Calculated properties

MgIn2Se4 (R-3m); r2SCAN+SOC; band gap E_g including spin-orbit coupling (r2SCAN) 0.76 eV
SbAsO4 (P21/m); r2SCAN+SOC; band gap E_g including spin-orbit coupling (r2SCAN) 3.84 eV